Computed values

Within r²SCAN+rVV10, the reaction Ga-O + H2 → Ga-H + H-O of one molecule with one Ga-O bond in Ga₂O₃ in the amorphous state (at one 1.78 Å bond picked for a low transition state and for a low product, with the attacked Ga bonded to 4 O, and the leaving O to 2 Ga at an angle of 140° to the bond, in the product) (remark: a learned potential made the glass; other bonds change too; reducing the cations instead may be far more favourable; the attacked bond doesn't fully break) is found to have a distance from the attacked Ga to the leaving O of 1.95 Å, a distance from the attacked Ga to the molecule's attacking H of 1.55 Å, a distance from the molecule's attacking H to the transferred H of 3.40 Å and a distance from the leaving O to the transferred H of 0.97 Å.